Computed values

an O vacancy near the interface of monoclinic HfO2(001) on amorphous SiO2 (0.8 Å into the monoclinic HfO2 from interface 2, at a site bonded to 2 Hf) was studied in HSE06 (remark: one site in one model; one charge is only metastable; a lower electronic state wasn't relaxed; this method missed its lab check), where its (-1/-2) charge transition level above the VBM of monoclinic HfO2 equals 5.91 eV, its thermodynamic transition level (-1/-2) below the monoclinic HfO2 CBM equals -0.23 eV, its (-1/-2) charge transition level above the a-SiO2 VBM equals 6.52 eV and its E_c − E(-1/-2), amorphous SiO2 equals 0.95 eV.